Calculated properties

Sc-Al compound ScAl (Pm$\bar{3}$m), Fe$_{Al}$ defect / optB86b-vdW on r2SCAN geometries / μ(Fe) 1.19 μB
W (Pm$\bar{3}$n), Fe$_{W}$ defect, most stable of the symmetry-inequivalent sites / PBEsol on r2SCAN geometries / μ(Fe) 1.33 μB